Cu2HgGeS4 (space group Pc), (010) surface
functional: r2SCAN
specific surface energy: 0.27 J/m²

PdNiTe (space group Pnma), (110) facet, spin polarization neglected
functional: r2SCAN
remark: perhaps lowered by a distortion
specific surface energy: 0.69 J/m²

VNi7Mg24O32 (space group Pm-3m), (100) facet
functional: r2SCAN+U
specific surface energy: 1.11 J/m²

monoclinic NbTe2, (20-1) facet
functional: r2SCAN
specific surface energy: 0.08 J/m²

cubic SnBaO3 (space group Pm-3m), (001) facet
functional: r2SCAN+rVV10
specific surface energy: 1.42 J/m²

Al5Mn2 (space group P63/mmc), (21-32) facet
functional: r2SCAN
specific surface energy: 1.56 J/m²

MoSc3N4 (space group C2/m), (101) facet
functional: r2SCAN
specific surface energy: 1.50 J/m²

LiIn (space group Fd-3m), (110) surface
functional: r2SCAN
specific surface energy: 0.55 J/m²